First-principles data

According to r2SCAN, monoclinic Sr$_{2}$MnO$_{3}$ in C2/c (-1% biaxial strain in the (001) plane) (remark: not the ground state) has a maximum atom-resolved spin moment of 4.266 μ_B, an energy relative to the unstrained structure of 1.623 meV per atom and a direction-averaged in-plane stress σ$_{ip}$ (positive for tension) of -1.511 GPa.
At the MACE-MPA-0 (machine-learned potential) level, tetragonal CoSnNi$_{6}$ in P4/mmm shows a frequency of the lowest Γ-point optical mode (negative values denote imaginary frequencies) of 73.12 cm^-1.
According to r2SCAN, ZrNiGe in P4/nmm (at 5 GPa) has a volume strain ε$_{V}$ of -2.990 %.
At the mBEEF level, NaLiNb2Se4 in P-3m1 shows an electron band mass of 0.60 m_0.
According to HSE06, orthorhombic Li$_{9}$BiSb$_{2}$ in Immm (+0.75% biaxial strain in the (001) plane) has a theoretical minimum direct energy gap of 1.152 eV, a hole conductivity effective mass (directional harmonic mean) of 0.260 m_0, an energy relative to the unstrained structure of 0.556 meV per atom and a direction-averaged in-plane stress σ$_{ip}$ (positive for tension) of 0.659 GPa.
According to PBEsol, tetragonal BaYMn$_{4}$P$_{4}$ in P4/mmm has a total magnetic moment per atom of 0.5 μ_B/atom.
According to PBEsol, tetragonal Pt$_{5}$RuZn$_{4}$ in P4/mmm has an enthalpy of formation of -0.3 eV/atom.
At the r2SCAN level, MgPb2ZnTe4 in P3m1 shows an electron band mass of 0.36 m_0.
According to r2SCAN, Mn3B7O13Br in F-43c (spins up-up-down) has a maximum atom-resolved spin moment of 4.173 μ_B and an energy difference ΔE with respect to the FM-initialised solution of 0.211 meV per Mn atom.
According to r2SCAN, monoclinic Cd$_{5}$Mg$_{2}$STe$_{6}$ in Cm has an electron band mass of 0.14 m_0.
At the HSE06+D3(BJ) level, trigonal Ga$_{5}$Al$_{3}$Se$_{5}$S$_{3}$ in P3m1 (at 1.5 GPa) shows a theoretical minimum direct energy gap of 2.338 eV.
At the r2SCAN level, tetragonal K$_{2}$VI$_{5}$Br in I4mm shows a volume per atom of 38 Å3/atom.
According to HSE06, rhombohedral TaSi$_{7}$C$_{3}$Ge$_{5}$ in R3m (remark: doubtful: it includes the strain energy of another functional's geometry) has an enthalpy of formation of 0.4 eV/atom.
According to SevenNet-l3i5+D3(BJ) (machine-learned potential), monoclinic C$_{2}$H$_{8}$CdI$_{2}$N$_{4}$Te$_{2}$ in P2$_{1}$/c has a bulk modulus B of 11 GPa.
According to r2SCAN, BaPbHgO2Cl2 in Cm (on the lattice of BaPbHgO2Br2) has an average distance from each atom to its closest neighbor of 2.493 angstrom and an average distance from the Cl site to its first coordination shell of 3.691 angstrom.
At the r2SCAN level, Y2CoIn8 in P4/mmm shows an enthalpy of formation of -0.4 eV/atom.